## clean (111) surface of Cu₂O, Hf atom (bonded to 3 N and 5 C, and to O of the surface) of intact adsorbed HfCp(NMe2)3, adsorbed at an areal density of 0.81/nm²
r2SCAN ΔSCF on r2SCAN+rVV10 geometries results
remark: not checked against measurements; another termination may be more stable; the surface is metastable, as it has a lower form; partly dissociated, with a bond stretched by over 18%; less sure for a transition metal in a compound
initial-state part of the Hf 4f7/2 shift (relative to Hf bonded to 3 N and 5 C in gaseous HfCp(NMe2)3): 2.27 eV